We ran transition-state theory on optB88-vdW//r2SCAN+rVV10 on the reaction SiH3(NiPr2) → SiH3* + NiPr2* (SiH3(NiPr2) = (diisopropylamino)silane) at a full inhibitor layer of aniline (bound by aniline → C6H6N* + ½ H2; 2.7 per nm²) on bare W(110) (1.48 nm² cell, gas at 10 Pa) (remark: not checked against measurements; from a constrained structure, not a true saddle; other bonds change too; the inhibitors move aside, over an unknown barrier; the product can fall back, so it assumes a further step that takes 1 s; with estimated vibrations) and found that its log10 of the net rate per site in s⁻¹, ignoring competing reactions (150 °C) is -26.5, its log10 of the net rate per site in s⁻¹, ignoring competing reactions (250 °C) is -21.7 and its log10 of the net rate per site in s⁻¹, ignoring competing reactions (350 °C) is -20.3.
When the reaction HfCl4 → HfCl3* + Cl* at a full inhibitor layer of octylphosphonic acid (bound by OctPO3H2 + OH* → PC8H17O3* + H* + H2O; 5.0 per nm²) on amorphous HfO2 with 6.7 OH per nm² (1.19 nm² cell, gas at 10 Pa) is calculated with transition-state theory on optB88-vdW//r2SCAN+rVV10 (remark: not checked against measurements; from a constrained structure, not a true saddle; one patch of a glass that a learned potential made; the final products' energy is unknown; the reference layer relaxed to a lower form; with estimated vibrations), the log10 of the net rate per site in s⁻¹, ignoring competing reactions (150 °C) is -42.0, the log10 of the net rate per site in s⁻¹, ignoring competing reactions (250 °C) is -34.3 and the log10 of the net rate per site in s⁻¹, ignoring competing reactions (350 °C) is -29.0.
When the reaction Ge-H* + MoO2Cl2 → Ge-Cl* + MoHO2Cl on dimerized Ge(100)-(2×1) surface saturated with one H atom per dimer atom (in-plane cell area 1.28 nm², pressure of the gas 10 Pa) is calculated with transition-state theory on rev-vdW-DF2//r2SCAN+rVV10 (remark: this method missed its lab check on sticking probabilities), the log10 of the net rate per site in s⁻¹, ignoring competing reactions (150 °C) is -5.6, the log10 of the net rate per site in s⁻¹, ignoring competing reactions (250 °C) is -4.6, the log10 of the net rate per site in s⁻¹, ignoring competing reactions (350 °C) is -3.9 and the log10 of the net rate per site in s⁻¹, ignoring competing reactions (450 °C) is -3.4.
When the reaction MoOF3* + H2 → MoHF3(OH)* on amorphous Al2O3 with 7.2 OH nm⁻² after the reaction O-H* + MoOF4 → O-MoOF3* + HF (in-plane cell area 1.11 nm², pressure of the gas 10 Pa) is calculated with transition-state theory on HSE06-D3(BJ)//r2SCAN+rVV10 (remark: not checked against measurements; a lower path may exist; one patch of a glass that a learned potential made; the product can fall back, so it assumes a further step that takes 1 s; the slab has a lower form; with estimated vibrations), the log10 of the net rate per site in s⁻¹, ignoring competing reactions (150 °C) is -23.6, the log10 of the net rate per site in s⁻¹, ignoring competing reactions (250 °C) is -21.1, the log10 of the net rate per site in s⁻¹, ignoring competing reactions (350 °C) is -19.6 and the log10 of the net rate per site in s⁻¹, ignoring competing reactions (450 °C) is -18.5.
When the reaction MoCl5 → MoCl4* + Cl* (opening one of the surface's Si-O bonds) on (101) face of α-cristobalite (SiO2) bearing 4.9 OCH3 groups per square nanometer (in-plane cell area 1.63 nm², pressure of the gas 10 Pa) is calculated with transition-state theory on optB88-vdW//r2SCAN+rVV10 (remark: r2SCAN+rVV10 missed its lab check on sticking probabilities; a lower path may exist; the product can fall back, so it assumes a further step that takes 1 s; with estimated vibrations), the log10 of the net rate per site in s⁻¹, ignoring competing reactions (150 °C) is -27.7, the log10 of the net rate per site in s⁻¹, ignoring competing reactions (250 °C) is -25.1, the log10 of the net rate per site in s⁻¹, ignoring competing reactions (350 °C) is -23.5 and the log10 of the net rate per site in s⁻¹, ignoring competing reactions (450 °C) is -22.4.
We ran transition-state theory on optB88-vdW//r2SCAN+rVV10 on the reaction Ru(cymene)(chd·H)* + H2 → Ru(chd·H)(H2)* + cymene (with the co-reactant's H-H bond parted) on amorphous Ta2O5 with 4.7 OH·nm⁻² following the surface reaction O-H* + Ru(cymene)(chd) → O-Ru(cymene)(chd·H)* (in-plane cell area 1.27 nm², pressure of the gas 10 Pa) (remark: not checked against measurements; a lower path may exist; an approximate top, which may be no true saddle; an unconfirmed saddle; one patch of a glass that a learned potential made; the slab has a lower form; with estimated vibrations) and found that its log10 of the net rate per site in s⁻¹, ignoring competing reactions (150 °C) is -8.6, its log10 of the net rate per site in s⁻¹, ignoring competing reactions (250 °C) is -6.3, its log10 of the net rate per site in s⁻¹, ignoring competing reactions (350 °C) is -4.7 and its log10 of the net rate per site in s⁻¹, ignoring competing reactions (450 °C) is -3.6.
When the reaction Hf(NMe2)4 → C8H23HfN4* + H* (by C-H scission; Hf(NMe2)4 = tetrakis(dimethylamido)hafnium) at a full inhibitor layer of 1,3-diisopropylimidazol-2-ylidene (bound by IiPr → IiPr*; 1.3 per nm²), less one molecule per cell, on bare Cu(111) slab (in-plane cell area 1.48 nm², pressure of the gas 10 Pa) is calculated with transition-state theory on rev-vdW-DF2//r2SCAN+rVV10 (remark: not checked against measurements; an unconfirmed saddle; assumes that the H is carried off; no path to this product was searched; with estimated vibrations), the log10 of the net rate per site in s⁻¹, ignoring competing reactions (150 °C) is -2.5, the log10 of the net rate per site in s⁻¹, ignoring competing reactions (250 °C) is -3.1 and the log10 of the net rate per site in s⁻¹, ignoring competing reactions (350 °C) is -3.4.
When the reaction C4H9S* + H2O → BuSH + OH* at a full inhibitor layer of butanethiol (bound by BuSH + OH* → C4H9S* + H2O; 4.1 per nm²) on Mo native oxide, modeled as a-MoO3 with 4.1 OH/nm² (in-plane cell area 1.46 nm², pressure of the gas 10 Pa) is calculated with transition-state theory on r2SCAN+rVV10 (remark: this method missed its lab check on layers' densities and losses; an upper limit; from a constrained structure, not a true saddle; one patch of a glass that a learned potential made; the loss may only thin the layer; with estimated vibrations), the log10 of the net rate per site in s⁻¹, ignoring competing reactions (150 °C) is -8.0, the log10 of the net rate per site in s⁻¹, ignoring competing reactions (250 °C) is -5.9, the log10 of the net rate per site in s⁻¹, ignoring competing reactions (350 °C) is -4.4 and the log10 of the net rate per site in s⁻¹, ignoring competing reactions (450 °C) is -3.3.
When the reaction Mo(NMe2)3* + H2 → MoH(NMe2)2* + HNMe2 on Si(100)-(2×1), with one H on each dimer atom, carrying the product of Si-H* + Mo(NMe2)4 → Si-Mo(NMe2)3* + HNMe2 (in-plane cell area 1.18 nm², pressure of the gas 10 Pa) is calculated with transition-state theory on HSE06-D3(BJ)//r2SCAN+rVV10 (remark: not checked against measurements; a lower path may exist; the precursor's own reaction is doubtful), the log10 of the net rate per site in s⁻¹, ignoring competing reactions (150 °C) is -8.4, the log10 of the net rate per site in s⁻¹, ignoring competing reactions (250 °C) is -6.2, the log10 of the net rate per site in s⁻¹, ignoring competing reactions (350 °C) is -4.8 and the log10 of the net rate per site in s⁻¹, ignoring competing reactions (450 °C) is -3.7.
When the reaction AlH3(NMe3) → AlH3* + NMe3* (AlH3(NMe3) = trihydrido(trimethylamine)aluminium) at a full inhibitor layer of butanethiol (bound by BuSH → C4H9S* + ½ H2; 5.6 per nm²) on clean TiN(100) (in-plane cell area 1.78 nm², pressure of the gas 10 Pa) is calculated with transition-state theory on optB88-vdW//r2SCAN+rVV10 (remark: not checked against measurements; from a constrained structure, not a true saddle; the final products' energy is unknown; the inhibitors move aside, over an unknown barrier; the reference layer relaxed to a lower form; with estimated vibrations), the log10 of the net rate per site in s⁻¹, ignoring competing reactions (150 °C) is -52.7, the log10 of the net rate per site in s⁻¹, ignoring competing reactions (250 °C) is -42.6 and the log10 of the net rate per site in s⁻¹, ignoring competing reactions (350 °C) is -35.7.
When the reaction [C4H9S]* + CoCp2 → C5H5* + [C4H9S]Co(C5H5) (CoCp2 = bis(cyclopentadienyl)cobalt) at a full inhibitor layer of butanethiol (bound by BuSH → C4H9S* + ½ H2; 6.1 per nm²), less one molecule per cell, on bare Co(0001) (1.47 nm² cell, gas at 10 Pa) is calculated with transition-state theory on rev-vdW-DF2//r2SCAN+rVV10 (remark: not checked against measurements; a structure isn't fully relaxed; an inhibitor lifts off the surface, over an unknown barrier; from a constrained structure, not a true saddle; its electronic state is in doubt; the final products' energy is unknown; with estimated vibrations), the log10 of the net rate per site in s⁻¹, ignoring competing reactions (150 °C) is -29.2, the log10 of the net rate per site in s⁻¹, ignoring competing reactions (250 °C) is -23.9 and the log10 of the net rate per site in s⁻¹, ignoring competing reactions (350 °C) is -20.2.
When the reaction Ru(dmbd)(CO)3 → Ru(dmbd)(CO)2* + CO (Ru(dmbd)(CO)3 = tricarbonyl(2,3-dimethylbutadiene)ruthenium) on a-InGaZnO4 with a surface OH coverage of 6.9 per nm² (in-plane cell area 1.16 nm², pressure of the gas 10 Pa) is calculated with transition-state theory on r2SCAN+rVV10 (remark: this method missed its lab check on sticking probabilities; one patch of a glass that a learned potential made; the slab has a lower form), the log10 of the net rate per site in s⁻¹, ignoring competing reactions (150 °C) is -8.8, the log10 of the net rate per site in s⁻¹, ignoring competing reactions (250 °C) is -7.4, the log10 of the net rate per site in s⁻¹, ignoring competing reactions (350 °C) is -6.5 and the log10 of the net rate per site in s⁻¹, ignoring competing reactions (450 °C) is -5.7.
We ran transition-state theory on r2SCAN+rVV10 on the reaction Ru(tmm)(CO)3 → C7H5O3Ru* + H* (by C-H scission; Ru(tmm)(CO)3 = tricarbonyl(trimethylenemethane)ruthenium) at a full inhibitor layer of 1,2-ethanedithiol (bound by ethanedithiol → C2H5S2* + ½ H2; 3.2 per nm²) on bare Ru(0001) slab (in-plane cell area 1.57 nm², pressure of the gas 10 Pa) (remark: not checked against measurements; assumes that the H is carried off; with estimated vibrations) and found that its log10 of the net rate per site in s⁻¹, ignoring competing reactions (150 °C) is -9.1, its log10 of the net rate per site in s⁻¹, ignoring competing reactions (250 °C) is -7.6 and its log10 of the net rate per site in s⁻¹, ignoring competing reactions (350 °C) is -6.5.
When the reaction HfCp(NMe2)3 → Hf(NMe2)3* + C5H5* (HfCp(NMe2)3 = (cyclopentadienyl)tris(dimethylamido)hafnium) on clean tungsten-terminated WC(0001) (in-plane cell area 0.88 nm², pressure of the gas 10 Pa) is calculated with transition-state theory on optB88-vdW//r2SCAN+rVV10 (remark: r2SCAN+rVV10 missed its lab check on sticking probabilities; a higher saddle may lie on the way; crowded by its periodic images; the product can fall back, so it assumes a further step that takes 1 s; with estimated vibrations), the log10 of the net rate per site in s⁻¹, ignoring competing reactions (150 °C) is -5.8, the log10 of the net rate per site in s⁻¹, ignoring competing reactions (250 °C) is -4.5, the log10 of the net rate per site in s⁻¹, ignoring competing reactions (350 °C) is -3.9 and the log10 of the net rate per site in s⁻¹, ignoring competing reactions (450 °C) is -3.4.
When the reaction Ru(cymene)(chd) → Ru(chd)* + cymene* (Ru(cymene)(chd) = (1,3-cyclohexadiene)(p-cymene)ruthenium) on bare Mo(110) (1.12 nm² cell, gas at 10 Pa) is calculated with transition-state theory on optB88-vdW//r2SCAN+rVV10 (remark: r2SCAN+rVV10 missed its lab check on sticking probabilities; a by-product's leaving isn't counted; a higher saddle may lie on the way; crowded by its periodic images; the adsorbed molecule has a nearly broken bond; the product can fall back, so it assumes a further step that takes 1 s; with estimated vibrations), the log10 of the net rate per site in s⁻¹, ignoring competing reactions (150 °C) is -13.7, the log10 of the net rate per site in s⁻¹, ignoring competing reactions (250 °C) is -10.7, the log10 of the net rate per site in s⁻¹, ignoring competing reactions (350 °C) is -8.7 and the log10 of the net rate per site in s⁻¹, ignoring competing reactions (450 °C) is -7.2.
When the reaction Si-H* + MoO2Cl2 → Si-Cl* + MoHO2Cl on Si0.5Ge0.5(100)-(2×1), with one H on each dimer atom (1.22 nm² cell, gas at 10 Pa) is calculated with transition-state theory on r2SCAN+rVV10 (remark: this method missed its lab check on sticking probabilities; one random arrangement of the alloy; with estimated vibrations), the log10 of the net rate per site in s⁻¹, ignoring competing reactions (150 °C) is -6.9, the log10 of the net rate per site in s⁻¹, ignoring competing reactions (250 °C) is -5.7, the log10 of the net rate per site in s⁻¹, ignoring competing reactions (350 °C) is -4.8 and the log10 of the net rate per site in s⁻¹, ignoring competing reactions (450 °C) is -4.2.
When the reaction Ru(EtCp)(NC4H4) → Ru(EtCp)* + NC4H4* (Ru(EtCp)(NC4H4) = (ethylcyclopentadienyl)(pyrrolyl)ruthenium) on bare Pt(111) slab (in-plane cell area 1.07 nm², pressure of the gas 10 Pa) is calculated with transition-state theory on rev-vdW-DF2//r2SCAN+rVV10 (remark: this method missed its lab check on sticking probabilities; a lower, reacted state exists; its electronic state is in doubt; with estimated vibrations), the log10 of the net rate per site in s⁻¹, ignoring competing reactions (150 °C) is 4.2, the log10 of the net rate per site in s⁻¹, ignoring competing reactions (250 °C) is 4.1, the log10 of the net rate per site in s⁻¹, ignoring competing reactions (350 °C) is 4.0 and the log10 of the net rate per site in s⁻¹, ignoring competing reactions (450 °C) is 2.7.
We ran transition-state theory on rev-vdW-DF2//r2SCAN+rVV10 on the reaction C6H9* + H2 → hexyne + H* at a full inhibitor layer of 3-hexyne (bound by hexyne → C6H9* + H*; 2.6 per nm²) on bare TiSi2(001) in the C54 phase (in-plane cell area 1.57 nm², pressure of the gas 10 Pa) (remark: r2SCAN+rVV10 missed its lab check on layers' densities and losses; other bonds change too; the slab has a lower form) and found that its log10 of the net rate per site in s⁻¹, ignoring competing reactions (150 °C) is -12.2, its log10 of the net rate per site in s⁻¹, ignoring competing reactions (250 °C) is -8.1, its log10 of the net rate per site in s⁻¹, ignoring competing reactions (350 °C) is -5.3 and its log10 of the net rate per site in s⁻¹, ignoring competing reactions (450 °C) is -3.4.